First-principles data

[RPBE ΔSCF on r2SCAN+rVV10 geometries] TiSi₂(001) (Strukturbericht C54, clean surface), surface Ti atom (bonded to 8 Si, and to N of the adsorbate; 0.2 Å above the adsorbate-free surface's top heavy atom; one of 2 alike) beside intact adsorbed HfCp(NMe2)3, coverage 0.64 per nm² (remark: its lab check passed, but had no case like this; the thin slab distorts; the surface is metastable, as it has a lower form; partly dissociated, with a bond stretched by over 18%; its calibration, in a metal, may not carry over): Ti 2p3/2 binding energy (referenced to the Fermi level, calibrated to one measured line) = 454.08 eV
[PBEsol ΔSCF on r2SCAN+rVV10 geometries] bare TiN(100) surface, surface Ti atom (bonded to 5 N, and to F of the adsorbate; 0.1 Å above the adsorbate-free surface's top heavy atom; one of 4 alike) beside reacted SF6 (split into F2S (with no bond to the surface) and 4 × F (on Ti)), coverage 0.86 per nm² (remark: its lab check passed, but had no case like this; its calibration, in a metal, may not carry over; other products may be lower): Ti 2p3/2 binding energy (referenced to the Fermi level, calibrated to one measured line) = 455.56 eV